NbSi2 (space group P6_222, hexagonal), tantalum hopping between interstitial positions / PBEsol on r²SCAN geometries (remark: not checked against measurements) / migration barrier (along [001]) 0.88 eV / migration barrier (in all three dimensions) 1.21 eV / solution energy at the highest saddle (against bulk Ta) 5.68 eV / energy of the true interstitial above the lowest form, where it takes a host atom's site 0.10 eV / migration barrier as a true interstitial, never resting on a host atom's site 0.78 eV
a single Cl adatom on bare rutile TiO2(110) / rev-vdW-DF2 (remark: the same calculation in r2SCAN+rVV10 missed its lab check on barriers; depends on the slab's thickness) / hopping diffusion barrier in the easiest direction 0.408 eV / hopping diffusion barrier in the second easiest direction 0.923 eV